Q: What does rev-vdW-DF2 give for chromium diselenide (P-3m1) (-3% equibiaxial strain in (0001))?
A: The ε_zz (z normal to the (0001) plane) is 3.439 %.

Task: estimate the PBE0@PBE result for KBiSn2O6 (Amm2) (at a pressure of 8 GPa).
Answer: calculated E_g (direct) 5.473 eV

Q: What does PBEsol give for a free-standing 2D crystal of gallium monosulfide (remark: without LO-TO splitting)?
A: The maximum zone-center phonon frequency (no LO-TO splitting) is 359 cm^-1.

Q: What does r²SCAN give for ReO3-type aluminium trifluoride?
A: The calculated E_g (direct) is 9.536 eV.
As measured, AlF3 (R-3c) has a band gap of 11.0 eV (approximate value).